With r2SCAN+rVV10, we obtain for the reaction Al(CH3)3(g) + NH2* → NH(Al(CH3)2)* + CH4(g) (exchange with a surface group; the two bonds swap partners) at a surface In atom on otherwise clean InN(10-10) surface (next to an H-covered N atom, in-plane cell area 1.61 nm²) (remark: the surface rearranged as it relaxed) an interatomic distance of the newly created Al-N bond in the reaction product of 1.96 Å.
With r2SCAN+rVV10, we obtain for the reaction N-AlMe(OiPr)* + N2H4 → N-Al(OiPr)(NHNH2)* + CH4 (co-reactant's ligand exchange; following N-H* + AlMe2(OiPr) → N-AlMe(OiPr)* + CH4; the grafted Al is bonded to one N and one NH2 of the surface) on NH2- and H-covered AlN(10-10), each outermost Al bearing one NH2 and each outermost N one H (0.93 nm² slab cell) an interatomic distance of the newly created Al-N bond in the reaction product of 1.82 Å and an interatomic distance of the newly created H-N bond in the reaction product of 1.03 Å.